Calculated properties

Crystal  Space group  System  Method  Remark  Result
vanadium niobium oxide (VNbO4)  I-4m2  P incorporated on the O sublattice (next to 1 Nb and 2 V), 1 out of 20  DFT (PBEsol)  -  spin polarisation near the Fermi level 48.18 %; net spin moment of the cell 4.729 μB; largest spin moment on one atom 1.272 μB
Ti2Co3Ni  R-3m  Mo substituting for Ti, 1 in 8  hybrid DFT (HSE06)  -  spin polarisation near the Fermi level -29.62 %; net spin moment of the cell 14.46 μB; largest spin moment on one atom 1.954 μB
MnAu6Ag2 intermetallic  C2/m  (100)-oriented surface, film thickness 8.6 Å  DFT-LDA  doubtful  spin polarisation near the Fermi level -7.36 %
ScFeAl2 intermetallic  P4/mmm  (110)-oriented surface, film thickness 6.2 Å  DFT (PBEsol)  doubtful  spin polarisation near the Fermi level -30.78 %